We ran PBEsol+DMFT on a neutral Ta-site vacancy (v_Ta) (site 4 of 5) in trigonal Ta5VCN5 (No. 156) (48-atom cell) and found that its max. long-lived d moment (PM state) is 0.067 μB and its largest unscreened (instantaneous) d-shell local moment is 1.696 μB.

When a (100)-oriented melilite-type Be2Pr2GeO7 surface (3.8 Å film) is calculated with HSE06 (remark: not the ground state), the maximum spin magnetic moment on a single atom is 1.902 μB.

We ran HSEsol+SOC on a (010)-oriented monoclinic Cs3IrF6 surface (No. 12) (6.4 Å film) and found that its theoretical smallest valence-to-conduction band gap at the same k-point is 2.789 eV.

We ran HSE06 on a slab cut parallel to the (100) plane of BaAg3In (about 8 Å thick, with Zn for the outermost Ag) and found that its N(E) within ~0.2 eV of E_F is 0.541 states/eV per atom.

We ran HISS on a (110)-oriented rutile MgF2 surface (No. 136) (13.1 Å film) and found that its CBM depth below vacuum is 2.02 eV.

We ran r2SCAN+rVV10 on a Cr-on-vanadium substitution (Cr_V) in cubic VZn7 (No. 225) (1 in 4) (remark: doubtful: the cells may be in different spin or electronic states, so their differences needn't come from the stated change) and found that its ΔE_sub is -0.10 eV.

We ran PBEsol on a (100)-oriented tetragonal Cd2HgSSe2 surface (No. 119) (6.4 Å film) and found that its ionization energy is 5.48 eV.

We ran PBEsol on tetragonal Fe4CoSi (No. 123) and found that its shear sound speed (polycrystalline) is 3.777 km/s and its θ_D from the mean sound velocity is 568.7 K.

When monoclinic Mn2NiPtS4O16 (No. 12) is calculated with PBEsol, the enthalpy of formation is -1.10 eV atom⁻¹.

We ran LDA on the (001) surface of Pb7Se6Te (C2/m) (9.6 Å film) and found that its ionization energy is 4.76 eV.

We ran r2SCAN+SOC on a Sb-on-S substitution (Sb_S) in triclinic Pb4SSe3 (No. 2) (1 in 4) (remark: doubtful: it includes the strain energy of another functional's geometry) and found that its ΔE_sub is 1.85 eV.

We ran AM05 on tetragonal Cs2WOBrCl4 (No. 107) (remark: doubtful: it includes the strain energy of another functional's geometry) and found that its enthalpy of mixing ΔH_mix from the I4mm end members Cs2WOBr5 and Cs2WOCl5 is 2.974 meV atom⁻¹.

When a neutral B-site vacancy (V_B) in rhombohedral ZnB2CrO6 (No. 148) (40-atom cell, from the pure elements) is calculated with HSE06 (remark: doubtful: it includes the strain energy of another functional's geometry), the formation energy E_f is 7.89 eV.

When a (010)-oriented monoclinic Li2TiO3 surface (No. 15) (4.3 Å film) is calculated with r²SCAN, the average nearest-neighbor distance ⟨d_NN⟩ is 1.901 Å, the z_max − z_min of the slab's atomic positions is 3.632 Å and the shortest nearest-neighbor distance is 1.768 Å.

We ran HSE06 on an In-on-Ge substitution (In_Ge) in tetragonal YGeS (No. 139) (1 in 10) and found that its N(E) within ~0.4 eV of E_F is 0.280 states/eV per atom.

When a N-on-O substitution (N_O) (next to 2 Cd and 2 Sn) in triclinic MgCd2Sn3O6 (No. 1) (1 in 12) is calculated with MS-PBEl, the theoretical largest energy gap near the Fermi level is 1.193 eV and the theoretical E_LUMO − E_HOMO is 0.000 eV.

We ran PBEsol on a (10-10)-oriented hexagonal La6In2Sb surface (No. 189) (15.1 Å film) and found that its theoretical electronic band gap is 0.00 eV.

When an Au-on-Mg substitution (Au_Mg) (8-fold site) in hexagonal Mg5Zn3 (No. 193) (1 in 20) is calculated with SCAN+rVV10 (remark: doubtful: it includes the strain energy of another functional's geometry), the ΔE_sub is -1.08 eV.

When a 2D form of hexagonal Ni3GeTe2 (No. 194) (1 layer) is calculated with LDA, the cleaving energy is 0.38 J/m².

We ran rev-vdW-DF2 on a (110) film of MgY2Ag (about 10 Å thick, with Cu for the outermost Ag) and found that its theoretical electronic band gap is 0.00 eV.

When Ge substituting for Al in CoAl2 (P4/mmm) (1 in 16) is calculated with BEEF-vdW, the N(E) within ~0.4 eV of E_F is 0.474 states/eV per atom.

We ran HSE06 on a (100)-oriented tetragonal BaCuSF surface (No. 129) (4.0 Å film) and found that its ionization energy is 4.44 eV.

When a sheet of Sn2SSe3 (R-3m) (2 layers) is calculated with r2SCAN+D3(BJ), the CBM depth below vacuum is 5.52 eV.

We ran optB88-vdW on a (110)-oriented cubic IrPdCuGa surface (No. 216) (6.3 Å film) and found that its N(E) within ~0.2 eV of E_F is 0.806 states/eV per atom.

When a (11-20)-oriented trigonal Mg2CdHgSe4 surface (No. 156) (6.4 Å film) is calculated with HSEsol, the CBM depth below vacuum is 3.75 eV.

We ran rVV10 on a 2D form of rhombohedral GeSe (No. 166) (2 layers) and found that its cleaving energy is 0.37 J/m².

We ran HSE06+D3(BJ) on LaCO (C2/m) and found that its theoretical electronic band gap is 4.38 eV.

When monoclinic Mg2Cd2Zn2Se5S (No. 5) is calculated with LDA, the electron band mass is 0.12 m0.

We ran r2SCAN+rVV10 on tetragonal BaCrS2 (No. 129) and found that its magnetization M is 1.00 μB per atom.

When a neutral Zr vacancy (site 1 of 3) in Hf2Zr4CN5 (Pmmm) (48-atom cell, from the pure elements) is calculated with rev-vdW-DF2 (remark: doubtful: it includes the strain energy of another functional's geometry), the formation energy E_f is 4.54 eV.

We ran HSE06 on Ba substituting for Sr in Sr2CaPd4In3 (C222) (1 in 6) and found that its N(E) within ~0.4 eV of E_F is 0.454 states/eV per atom.

We ran TASK on a (100)-oriented orthorhombic MgCdSSe surface (No. 31) (10.4 Å film) and found that its ionization energy is 6.34 eV.